Calculated properties

Fm-3m MnSe(100) on I-42d CuAlSe2(110) by r2SCAN+rVV10 with HSE06 band edges → valence offset (film less substrate) -0.00239 eV, conduction offset (film less substrate) -0.115 eV
film of Xe(111) on YTaO₄(010) by r2SCAN+rVV10 with HSE06 band edges → valence offset (film less substrate) 0.473 eV, conduction offset (film less substrate) 1.81 eV
film of NaTlO₂(101̄4) on In₂Ge₂O₇(010) by r2SCAN+rVV10 with HSE06 band edges → valence offset (film less substrate) 0.935 eV, conduction offset (film less substrate) -1.12 eV
F-43m BN(110) on I4/mmm BaO2(110), fit 3 by r2SCAN+rVV10 with HSE06 band edges → valence offset (film less substrate) -0.204 eV, conduction offset (film less substrate) 1.73 eV
film of Sb₂Se₃(100) on cubic CdS(110) by r2SCAN+rVV10 with HSE06 band edges → valence offset (film less substrate) 0.595 eV, conduction offset (film less substrate) -0.174 eV [expt.: the interface of CdS with Sb2Se3: conduction band offset = 0.01 eV (Sb2Se3's edge is the higher, film, from valence band offset and separately derived band gaps, HAXPES Kraut method)]
film of Bi₂OS₂(001) on BaSnO₃(100) by r2SCAN+rVV10 with HSE06 band edges → valence offset (film less substrate) 1.65 eV, conduction offset (film less substrate) 0.00743 eV
film of PrOI(001) on Ge(110), fit 4 by r2SCAN+rVV10 with HSE06 band edges (remark: 4f levels left out) → valence offset (film less substrate) -2.36 eV, conduction offset (film less substrate) 1.29 eV
F-43m GaP(110) on F-43m BAs(110) by r2SCAN+rVV10 with HSE06 band edges → valence offset (film less substrate) -0.736 eV, conduction offset (film less substrate) -0.277 eV
film of RbTmS₂(101̄4) on V₂MoO₈(010) by r2SCAN+rVV10 with HSE06 band edges (remark: 4f levels left out) → valence offset (film less substrate) 1.31 eV, conduction offset (film less substrate) 2.54 eV
film of SrCaGe(100) on ZnWO₄(010) by r2SCAN+rVV10 with HSE06 band edges → valence offset (film less substrate) 3.84 eV, conduction offset (film less substrate) 0.344 eV
film of Cs₂ZrCl₆(100) on ScN(100) by r2SCAN+rVV10 with HSE06 band edges → valence offset (film less substrate) -3.13 eV, conduction offset (film less substrate) 0.872 eV
R-3m CdCN2(01-12) on Fd-3m Si(100), fit 2 by r2SCAN+rVV10 with HSE06 band edges → valence offset (film less substrate) -1.32 eV, conduction offset (film less substrate) 1.16 eV
film of Cu₂ZnSnSe₄(100) on RuP₂(101) by r2SCAN+rVV10 with HSE06 band edges → valence offset (film less substrate) -0.108 eV, conduction offset (film less substrate) -0.390 eV
C2/m Y2Si2O7(110) on P-3m1 HfSe2(0001) by r2SCAN+rVV10 with HSE06 band edges → valence offset (film less substrate) -1.29 eV, conduction offset (film less substrate) 4.33 eV
film of cubic HfO₂(111) on Mg₃Nb₆O₁₁(0001) by r2SCAN+rVV10 with HSE06 band edges → valence offset (film less substrate) -4.64 eV, conduction offset (film less substrate) -0.390 eV
Fm-3m BaS(100) on P42/mnm MgTa2O6(100) by r2SCAN+rVV10 with HSE06 band edges → valence offset (film less substrate) 1.27 eV, conduction offset (film less substrate) -0.107 eV
film of PbTi₃O₇(100) on CsPbCl₃(110) by r2SCAN+rVV10 with HSE06 band edges → valence offset (film less substrate) -1.50 eV, conduction offset (film less substrate) 0.232 eV
R-3m RbLaO2(0001) on Fd-3m Si(100), fit 3 by r2SCAN+rVV10 with HSE06 band edges → valence offset (film less substrate) -0.445 eV, conduction offset (film less substrate) 3.18 eV
P-3m1 La2O2S(01-11) on Pnma YCuS2(100) by r2SCAN+rVV10 with HSE06 band edges → valence offset (film less substrate) -1.25 eV, conduction offset (film less substrate) 0.178 eV
film of NaI(100) on MgTe(101̄0) by r2SCAN+rVV10 with HSE06 band edges → valence offset (film less substrate) -0.969 eV, conduction offset (film less substrate) 0.387 eV
film of TlCl(110) on Si(110) by r2SCAN+rVV10 with HSE06 band edges → valence offset (film less substrate) -1.80 eV, conduction offset (film less substrate) -0.654 eV
film of GeS(100) on La₂SiO₅(010) by r2SCAN+rVV10 with HSE06 band edges → valence offset (film less substrate) 2.30 eV, conduction offset (film less substrate) -2.25 eV
film of hexagonal CdS(112̄0) on rhombohedral Al₂O₃(011̄2), fit 3 by r2SCAN+rVV10 with HSE06 band edges → valence offset (film less substrate) 1.72 eV, conduction offset (film less substrate) -4.28 eV
R-3m RbDyO2(0001) on 6H SiC(0001)B by r2SCAN+rVV10 with HSE06 band edges (remark: 4f levels left out) → valence offset (film less substrate) 0.623 eV, conduction offset (film less substrate) 2.74 eV